First-principles data

compound	symmetry	system	theory	result
Mg4AuZn3	R-3m	-	r2SCAN meta-GGA	EFG tensor eigenvalue Vzz for Au 1.43 ×10²¹ V/m²; ηQ(Au) 0.00; magnitude of the Au quadrupole coupling constant 18.9 MHz; Au NQR frequency ν_NQR (highest line) 9.47 MHz
orthorhombic AuY2B2	Cmmm, orthorhombic	197Au Mössbauer resonance	r2SCAN meta-GGA	Au quadrupole splitting 0.47 mm/s; EFG tensor eigenvalue Vzz for Au 4.20 ×10²¹ V/m²; ηQ(Au) 0.64